the reaction SiH4* → SiH3* + H* on Mo(111) by harmonic transition-state theory on rev-vdW-DF2 (remark: this method missed its lab check on barriers; it probably has a faster way to split; no saddle was found on the path) → log₁₀(k_−1/s⁻¹), reverse step, per site with θ = 1 for each reacting adsorbate, T = 300 °C -1.7, log10 of the reaction probability per gas-surface collision at 300 °C 0.0